| Formula | Symmetry | Theory | Result |
|---|---|---|---|
| Cs6U5O28As4 | No. 2 | r2SCAN shifted to the HSE06 gap | 589 nm refractive index along an indicatrix axis inclined at 30° to b 1.76; n (λ = 589 nm, E at 44° to c) 1.78; RI at 589 nm (vibration direction 23° from a) 1.83 |
| Pt6InGe | P4/mmm | r²SCAN | abs. cross section per particle volume (small sphere in water, 400–700 nm) 8.9 μm²/μm³; abs. cross section per particle volume (small sphere in water, 700–1350 nm) 2.2 μm²/μm³ |
| WYBa2O6 | No. 166 | r2SCAN+U | hull distance 1 meV atom⁻¹; ρ 7.16 g/cc |
| Ir5Zr3 | No. 65 | r²SCAN | abs. cross section per particle volume (small sphere in water, 400–700 nm) 9.5 μm²/μm³; abs. cross section per particle volume (small sphere in water, 700–1350 nm) 4.1 μm²/μm³ |